When interstitial carbon impurity at the Σ17 asymmetric grain boundary (1 -5 5)/(-7 -1 1) in body-centred cubic molybdenum, misorientation angle 61.9° (site ranked 2 of 64 from the most stable by a learned potential, 0.71 solute atoms per nm²) is calculated with r²SCAN + Landauer transport (remark: this method missed its lab check on pure metals' clean boundaries), the specific resistance added to the clean boundary's is -0.009 fΩ m², the specific resistance is 0.943 fΩ m², the mean electron reflection probability (incident from the (1 -5 5) grain) is 51.8 %, the mean electron reflection probability (incident from the (-7 -1 1) grain) is 54.4 % and the Landauer conductance per area is 0.5635 ×10¹⁵ S/m².

We ran r²SCAN + Landauer transport on Ti at the fcc Cu Σ13(431)[-111] STGB (substituting for Cu, 1.02 solute atoms per nm²) (remark: this method missed its lab check on pure metals' clean boundaries; may not be converged) and found that its specific resistance added to the clean boundary's is 0.132 fΩ m², its specific resistance is 0.274 fΩ m², its mean electron reflection probability is 24.1 % and its Landauer conductance per area is 0.8787 ×10¹⁵ S/m².

When S at the (11-21)[1-100] symmetric tilt grain boundary in hcp Ru (substituting for Ru, 4.77 solute atoms per nm²) is calculated with r²SCAN + Landauer transport (remark: this method missed its lab check on pure metals' clean boundaries; may not be converged), the specific resistance added to the clean boundary's is 0.431 fΩ m², the specific resistance is 0.827 fΩ m², the mean electron reflection probability is 56.5 % and the Landauer conductance per area is 0.6833 ×10¹⁵ S/m².

When hydrogen at a coherent Σ3 (111)[1-10] twin boundary in face-centered cubic rhodium (interstitial, 3.2 solute atoms per nm²) is calculated with LAK + Landauer transport (remark: the same calculation in r2SCAN missed its lab check on pure metals' clean boundaries; the solute hardly binds there; the solute's site lies off the boundary plane; may not be converged), the specific resistance added to the clean boundary's is 0.0129 fΩ m², the specific resistance is 0.0802 fΩ m², the mean electron reflection probability is 15.2 % and the Landauer conductance per area is 1.895 ×10¹⁵ S/m².

We ran LAK + Landauer transport on Al at the Σ3 (111)[1-10] symmetric tilt grain boundary (coherent twin) in fcc Ir (substituting for Ir, 3.12 solute atoms per nm²) (remark: the same calculation in r2SCAN missed its lab check on pure metals' clean boundaries; may not be converged) and found that its specific resistance added to the clean boundary's is 0.293 fΩ m², its specific resistance is 0.392 fΩ m², its mean electron reflection probability is 42.1 % and its Landauer conductance per area is 1.074 ×10¹⁵ S/m².

When interstitial H at the Σ5(210)[001] STGB in CsCl-type RuAl (2.51 solute atoms per nm²) is calculated with PBEsol + Landauer transport (remark: the same calculation in r2SCAN missed its lab check on pure metals' clean boundaries; may not be converged), the specific resistance added to the clean boundary's is 0.18 fΩ m², the specific resistance is 1.88 fΩ m², the mean electron reflection probability is 71.6 % and the Landauer conductance per area is 0.3807 ×10¹⁵ S/m².

When the Si-on-Ni substitutional defect at a CsCl-type NiAl Σ5 (210)[001] symmetric tilt CSL boundary (2.73 solute atoms per nm²) is calculated with r²SCAN + Landauer transport (remark: this method missed its lab check on pure metals' clean boundaries; may not be converged), the specific resistance added to the clean boundary's is 0.202 fΩ m², the specific resistance is 1.02 fΩ m², the mean electron reflection probability is 50.9 % and the Landauer conductance per area is 0.4993 ×10¹⁵ S/m².